According to PET-OMAD-S (machine-learned potential), CdSb2 (No. 33) has a volume of 35 Å³ per atom.
At the HSE06 level, Hf2O (No. 58) shows a volume of 15 Å³ per atom.